orthorhombic Ag$_{3}$Zn$_{5}$ (space group Cmmm) | r2SCAN | width of hyperbolic range: 0.00 eV | mean interband ε2 from 800 to 2500 nm: 16
orthorhombic Ag$_{2}$AlLa (space group Pnma) | r2SCAN | states at the Fermi level: 0.58 per eV per atom
LaIn2SnTe4 (space group P2/m) | r2SCAN+rVV10 | electrons per atom (filled shells, La 5d): 1.9 | electrons per atom (filled shells, La 4f): 0.2 | band centre from the Fermi level (filled shells, La 4f): -1.75 eV | electrons per atom (filled shells, In 5s): 1.7 | band centre from the Fermi level (filled shells, In 5s): -3.77 eV | electrons per atom (filled shells, In 5p): 1.3
tetragonal Li$_{2}$NaSe$_{4}$Ta (space group P$\bar{4}$2m) | HSE06 | theoretical band gap: 3.43 eV
cubic AlRhRuZr (space group F$\bar{4}$3m) | r2SCAN | states at the Fermi level per eV per atom of its element (Zr 4d): 0.027 | states at the Fermi level per eV per atom of its element (Ru 4d): 0.074 | states at the Fermi level per eV per atom of its element (Rh 4d): 0.058 | states at the Fermi level per eV per atom of its element (Al 3p): 0.018
monoclinic B$_{4}$O$_{8}$Po (space group C2/c) | r2SCAN | distance to the next valence band: 0.16 eV
hexagonal NiPPd (space group P$\bar{6}$2m) | r2SCAN | resistivity times mean free path along worst axis: 12.7 ×10⁻¹⁶ Ω m²
triclinic F$_{11}$SrTi$_{2}$ (space group P$\bar{1}$) | r2SCAN | net magnetic moment: 0.00 μB per atom
orthorhombic CuNpRbS$_{3}$ (space group Cmcm) | r2SCAN | magnetisation: 0.23 T
monoclinic AgBi$_{2}$Se$_{4}$ (space group C2/m) | r2SCAN+rVV10 | elastic constant (C46): 6.0 GPa
orthorhombic NbRu (space group Pmma) | r2SCAN | states at the Fermi level per eV per atom of its element (Nb 4d): 0.38 | states at the Fermi level per eV per atom of its element (Ru 4d): 0.23
orthorhombic CaSn (space group Cmcm) | r2SCAN | states at Fermi level with spin-orbit coupling: 0.41 per eV per atom
tetragonal GaPt$_{2}$SrZn (space group I$\bar{4}$m2) | r2SCAN | nearest neighbours (Pt–Ga): 2.55 Å | nearest neighbours (Pt–Zn): 2.55 Å | nearest neighbours (Sr–Pt): 3.30 Å
orthorhombic IrSc$_{2}$Si (space group Amm2) | r2SCAN | theoretical band gap: 0.00 eV
orthorhombic Cu$_{3}$Y (space group Pmmn) | r2SCAN | colour CIELAB (L*): 83 | colour CIELAB (a*): 2 | colour CIELAB (b*): 12 | colour CIELAB (C*): 12
hexagonal FeN$_{5}$Sr$_{6}$ (space group P6$_{3}$/mcm) | r2SCAN | mean Bader charge (Sr): 1.40 e | mean Bader charge (Fe): 0.79 e | mean Bader charge (N): -1.84 e
orthorhombic BaIn$_{2}$Si$_{2}$ (space group Cmcm) | r2SCAN | quadrupole coupling size (In): 98.6 MHz | highest NQR line (In): 16.4 MHz | field gradient Vzz (Si): -0.41 ×10²¹ V/m² | field gradient's asymmetry (Si): 0.22
tetragonal MoTa (space group P4/nmm) | r2SCAN | resistivity times mean free path along worst axis: 13.5 ×10⁻¹⁶ Ω m²
tetragonal AgAsLi$_{2}$O$_{4}$ (space group I$\bar{4}$2m) | r2SCAN | nearest neighbours (As–O): 1.70 Å | nearest neighbours (Li–O): 2.00 Å | nearest neighbours (Ag–O): 2.35 Å
monoclinic Al$_{8}$GaZn$_{2}$ (space group C2/m) | r2SCAN | electrons per atom (filled shells, Zn 3d): 9.9 | band centre from the Fermi level (filled shells, Zn 3d): -7.97 eV | electrons per atom (filled shells, Ga 4s): 1.2 | band centre from the Fermi level (filled shells, Ga 4s): -5.80 eV | electrons per atom (filled shells, Ga 4p): 2.1 | band centre from the Fermi level (filled shells, Ga 4p): -4.58 eV
orthorhombic BiSbTe (space group Pnma) | r2SCAN+rVV10 | elastic constant (C44): 17.9 GPa | elastic constant (C55): 16.4 GPa | elastic constant (C66): 30.8 GPa
Sr4Ir2Ga3 (space group C2/m) | r2SCAN | interband ε2 (3 eV): 8.2 | interband ε2 (5 eV): 4.8
Ra6ThO8 (space group Fm-3m) | HSE06 | theoretical band gap: 3.57 eV
orthorhombic BeHI (space group Cmc2$_{1}$) | r2SCAN+rVV10 | electron mass within layers: 0.37 m_e | electron density of states mass: 1.5 m_e | effective density of conduction states at 300 K: 4.5e+19 per cm³ | distance to the next conduction band: 0.46 eV | hole mass: 1.1 m_e | hole mass within layers: 0.76 m_e